Crystal & Case & Theory & Remark & Core-level C 1s binding-energy shift (relative to C bonded to 3 H and C in gaseous Hf(NEt2)4) [eV] & Initial-state part of the C 1s shift (relative to C bonded to 3 H and C in gaseous Hf(NEt2)4) [eV] & Final-state (screening) part of the C 1s shift (relative to C bonded to 3 H and C in gaseous Hf(NEt2)4) [eV] \\
\hline
amorphous SiO$_2$ surface at a coverage of 4.1 OH per nm² & C atom (in C16H41HfN4; bonded to 3 H and C; C-C 1.52 Å) of reacted Hf(NEt2)4 (turned into C16H41HfN4 (with H from the slab, on O)), coverage = 0.34/nm2 & r²SCAN ΔSCF on r²SCAN+rVV10 geometries & not checked against measurements; one small patch, and a learned potential made the glass; the surface is metastable, as it has a lower form; other products may be lower & -0.78 & 0.06 & -0.84 \\